Calculations on In2Al2AsSb3 [Fmm2] with DFT (PBEsol) yield a lowest zone-centre optic mode frequency (negative when imaginary) of 50.91 1/cm.